Calculated properties

| compound | theory | remark | result |
|---|---|---|---|
| a Σ3(111) grain boundary in Cu with O in hole 3, in a 3-fold cell | LDA (CP2K, on a learned potential's structure, mesh ang: 28, transmission mesh ang: 130) | - | GB resistance-area product (RA) 1.643 fΩ m² |
| Σ3 (112) twin boundary in copper with sulfur replacing the host atom at the spacious site | HSE06 (our DFT code, on a learned potential's structure, mesh ang: 32) | - | per-defect segregation energy -0.1 eV |
| O2 on a clean Rh monolayer on Pt(111) | BEEF-vdW (VASP, free layers: 3, k points: 12, layers: 6) | - | O2 dissociation barrier 0.00 eV; O2 adsorption energy (dissociative) -4.38 eV; initial work function before O2 adsorbs 5.39 eV |
| P_Si at the a-Ti0.62(Si,Ge)0.38/Si0.5Ge0.5 contact (sample 1, plane 1, site 3, neighbors: 2 Ti, 1 Ge, 2 Si) | r2SCAN (VASP, relaxed, k points: 4) | - | segregation energy with respect to a bulk site -1.26 eV; change in n-type Schottky barrier height -0.162 eV; ΔV (doped − undoped) -2.76 Å³ |
| HF + Si2O2 ring reaction (H-terminated ring, H2Si site) | CCSD(T) (PySCF, jul-cc-pV(D+d)Z) | - | energy barrier 0.342 eV |
| a Σ17(410) grain boundary in Ir, second form, with S in hole 1 and N for its roomy atom, in a 2-fold cell | r²SCAN | - | per-defect segregation energy -1.38 eV; grain boundary energy (GBE) 1.33 J m-2; excess volume 0.808 Å; GB resistance-area product (RA) 0.705 fΩ m² |
| Σ19(331) GB of Ir decorated with P in interstice 1 | r²SCAN | - | per-defect segregation energy -2.23 eV; grain boundary energy (GBE) -0.79 J m-2; excess volume 0.784 Å |
| a Σ19(331) grain boundary in Rh with F for its roomy atom | r²SCAN | - | per-defect segregation energy -2.41 eV; grain boundary energy (GBE) -1.19 J m-2; excess volume 0.903 Å; GB resistance-area product (RA) 0.597 fΩ m² |
| O2 on a clean Rh monolayer on Ir(111) | HSE06 (VASP, layers: 4) | may be unconverged | initial work function before O2 adsorbs 5.01 eV |
| B for Si in plane 4 (site 2, with 2 Ge and 2 Si as neighbours) at a contact of amorphous Ti0.62(Si,Ge)0.38 on Si0.5Ge0.5, sample 1 | HSE06 + SOC | - | segregation energy with respect to a bulk site -0.35 eV; change in n-type Schottky barrier height 0.750 eV |
| O on Co–Ni–Co(0001) under +1% strain | r2SCAN (VASP, free layers: 2, k points: 12, layers: 4) | - | adsorption energy of oxygen at a coverage of 1/4 ML -3.00 eV |
| O on Tc–Re–Tc(0001) under +1% strain | r2SCAN (VASP, free layers: 3, k points: 12, layers: 6, spin orbit: False) | - | adsorption energy of oxygen at a coverage of 1/4 ML -3.95 eV; ν⊥(O) at 1/4 ML 516 cm-1 |
| a Σ5(310) grain boundary in Mo with N in hole 1 and S for its roomy atom and S for its tight atom, in a 3-fold cell | r2SCAN (our DFT code, on a learned potential's structure) | - | GB resistance-area product (RA) 1.146 fΩ m² |
| a Σ27(115) grain boundary in Cu with O in hole 2 and S for its roomy atom | PET-MAD (a learned potential) | - | per-defect segregation energy -0.1 eV; excess volume 1.68 Å |
| a Σ17(410) grain boundary in Cu, second form, with its roomy atom taken out | LDA (SIESTA, on a learned potential's structure, single-ζ) | - | GB resistance-area product (RA) 0.127 fΩ m² |
| O on Os(0001) exposed to 30 L O2 at 400 K | kinetic Monte Carlo on the mean of r2SCAN and BEEF-vdW | - | Θ(O) 0.56 ML |
| Ge diffusion step along O-Si⁴⁺-O (site 9, θ(Si-O-Si) = 118°, 126°) in an amorphous SiO2 network with a VO defect | r2SCAN (CP2K, relaxed, arrangements: 3, cutoff ry: 1600, force limit: 0.015) | - | formation energy referenced to the atom in crystalline Si 6.34 eV |
| Sb dopant occupying the Ge position surrounded by 1 Ti and 3 Si within amorphous Ti0.50(Si,Ge)0.50 in contact with Si0.5Ge0.5 (site 3 of sample 7) | HSE06 + SOC | - | segregation energy with respect to a bulk site -1.07 eV; change in n-type Schottky barrier height -0.069 eV |
| O on Co(0001) exposed to 3 L O2 at 350 K | r2SCAN (VASP) | - | incremental adsorption energy per atom for the last O atoms -2.75 eV; adsorption energy averaged over all adsorbed O atoms -2.78 eV |
| Se for Si in plane 1 (site 1, with 4 Si as neighbours) at a contact of amorphous Ti0.50Si0.50 on Si, sample 20 | r²SCAN | - | ΔV (doped − undoped) 1.81 Å³; residual energy after dopant removal 0.00035 eV; magnitude of the irreversible volume change left after dopant removal 0.10 Å³ |
| Se for Ge in the film (site 7, with 4 Ti and 1 Ge as neighbours) at a contact of amorphous Ti0.50Ge0.50 on Ge, sample 2 | HSE06 + SOC | - | segregation energy with respect to a bulk site -2.98 eV; change in n-type Schottky barrier height 0.021 eV |
| Ru (10-13) GB with O segregated to interstice 1, C to the expanded substitutional site and S to the compressed substitutional site | r2SCAN (our DFT code, on a learned potential's structure) | - | GB resistance-area product (RA) 1.274 fΩ m² |
| Σ3(112) CSL boundary in Ir hosting oxygen in interstitial void no. 1 | r2SCAN (CP2K, on a learned potential's structure, mesh ang: 28, transmission mesh ang: 130) | - | GB resistance-area product (RA) 0.636 fΩ m² |
| adsorbed oxygen on a single-layer Rh skin on Os(0001) (slab strained by +3%) | HSE06 (our DFT code, free layers: 2, k points: 12, layers: 4) | - | adsorption energy of oxygen at a coverage of 1/4 ML -1.80 eV; adsorption-induced work-function shift ΔΦ at θ = 1/4 ML 0.52 eV |